crystal	space group	system	method	remark	result
Mg2NiAl3	P63/mmc	-	PET-OMat-S (machine-learned potential)	without LO-TO splitting	highest-frequency Γ mode without LO–TO splitting 452 cm^-1
BeCd2Te3	Cc, No. 9	-	DFT (LDA)	doubtful: it includes the strain energy of another functional's geometry	heat of formation -0.34 eV/atom
MgBi2O4	C2/m	-	DFT-HSE06	-	computed energy gap 3.23 eV
TaTiGe2Si2	C2/m, No. 12	-	DFT-r2SCAN	-	bulk resistivity at room temperature 19.4 micro-ohm cm
ordered In0.5Ga0.25Al0.25P0.75As0.25	Cm, No. 8	-	MACE-MPA-0 (machine-learned potential)	-	heat of formation -0.35 eV/atom
Cd4Zn2Se5Te	P3m1, No. 156	pressurized to 0.5 GPa	Stillinger-Weber (force field)	-	softest optical mode frequency at q = 0 (negative if unstable) 31.08 cm^-1
GeSbSe3	R-3, No. 148	in the SiSbSe3 lattice	SevenNet-0+D3(BJ) (machine-learned potential)	-	softest optical mode frequency at q = 0 (negative if unstable) 34.09 cm^-1
zincblende Sn0.5Ge0.5	-	biaxially strained by +4.5% in the (001) plane, cell otherwise fixed	DFT-PBEsol	-	average nearest-neighbor distance 2.728 angstrom; shortest Ge–neighbor distance in the first coordination shell 2.728 angstrom; maximum distance from Ge to its first-shell neighbors 2.728 angstrom
In2GaN3	P-3m1, No. 164	under uniaxial strain of +0.75% in the [0001] direction	DFT-r2SCAN	-	lattice parameter along the a axis 3.191 angstrom; unit-cell edge length c 7.915 angstrom; density ρ 8.121 g/cm^3; average nearest-neighbor distance 2.243 angstrom; shortest N–neighbor distance in the first coordination shell 2.184 angstrom; maximum distance from N to its first-shell neighbors 2.318 angstrom
ordered PbGe0.5Si0.5O4	C2/m, No. 12	-	DFT-r2SCAN	-	heat of formation -1.49 eV/atom
ordered Cd0.4Hg0.2Zn0.4S	R3m, No. 160	-	DFT-HSE06	-	computed energy gap 1.69 eV
ordered Al0.25In0.75O	Amm2, No. 38	-	DFT-PBEsol	doubtful	directionally averaged hole effective mass (harmonic mean) 0.305 m_e
Si6Sn2CGe3	Fmm2, No. 42	-	MACE-MPA-0 (machine-learned potential)	-	GH 19.76 GPa; Young's modulus E in the Hill approximation 52.32 GPa; largest normal-mode wavenumber at the simulation cell's Brillouin-zone center 518.9 cm^-1; Si2CGe–Si2SnGe mixing energy (Fmm2 endmembers as reference) 29.72 meV per atom; Hill-averaged Poisson ratio 0.324; polycrystalline longitudinal sound velocity 4.339 km/s
Cd4PbS5	R3m, No. 160	-	DFT-r2SCAN	-	V/N 27.1 Å3/atom
Sc3Cu2Zn	P4/mmm	+0.5% uniaxial strain along [110]	DFT-r2SCAN	-	softest optical mode frequency at q = 0 (negative if unstable) 102.9 cm^-1
ScMnCo4	F-43m	-	OFR2	-	magnetic moment 1.56 μB per atom